Computed values

Formula	Case	Functional	Remark	Binding energy E_b of the nitrogen 1s level with respect to the vacuum level of the surface without adsorbates (calibrated to one measured line) [eV]
hydroxylated monoclinic HfO₂(001) surface (7.6 bridging OH/nm²)	N atom (in C8H25N4Sn; bonded to 2 C and Sn) of reacted Sn(NMe2)4 (turned into C8H25N4Sn (with H from the slab, on Hf and O)), adsorbate coverage of 0.95 per nm²	r2SCAN ΔSCF on r2SCAN+rVV10 geometries	its lab check passed, but had no case like this; other products may be lower	403.02